| crystal | space group | system | method | remark | result |
|---|---|---|---|---|---|
| FeB2O4 | C2/c | - | GGA-PBEsol | not the ground state | density of states within about 0.4 eV of the Fermi level 0.128 states/eV per atom; spin polarisation near the Fermi level -97.60 %; largest spin moment on one atom 3.509 μB |
| Ta4Pt | P-1 | - | SOGGA | - | volume 17.0 Å³/atom |
| ScGaAl | Pnma | (010) facet, 8.1 Å film | HSE06 hybrid DFT | doubtful: it includes the strain energy of another functional's geometry | surface energy 1.43 J/m2 |
| BaMg2P2O8 | P-3 | - | DFT-LDA | - | energy of formation -2.98 eV/atom |
| HfNiP | P63/mmc | - | DFT-LDA | - | density of states within about 0.2 eV of the Fermi level 0.533 states/eV per atom |
| Ca3Mg7In4 | P-1 | neutral hydrogen interstitial defect (H_{i}), 28-atom cell | HSE06 hybrid DFT | - | density of states within about 0.4 eV of the Fermi level 0.363 states/eV per atom |
| Sr2Pd2Ga | - | (100) surface slab, about 10 Å thick (on the ordered crystal's own axes) | r2SCAN meta-GGA | - | work function 2.64 eV |
| Sc3Te2Se2 | C2/m | - | HISS | - | density of states within about 0.2 eV of the Fermi level 0.264 states/eV per atom |